[harmonic transition-state theory on r²SCAN+rVV10//rev-vdW-DF2] the reaction Rh(hfac)* + O* → Rh(CF3C(O)CC(CF3)O)* + OH* on Rh(100), hfac: hexafluoroacetylacetonate (remark: the same calculation in rev-vdW-DF2 missed its lab check on barriers; a bond is so stretched that an adsorbate may be little more than its pieces; the barrier may be too low, as DFT didn't follow the whole path): log₁₀(k_1/s⁻¹), forward step, per site with θ = 1 for each adsorbed reactant, T = 200 °C = 0.1, log₁₀(k_1/s⁻¹), forward step, per site with θ = 1 for each adsorbed reactant, T = 300 °C = 2.2, log₁₀(k_1/s⁻¹), forward step, per site with θ = 1 for each adsorbed reactant, T = 400 °C = 3.7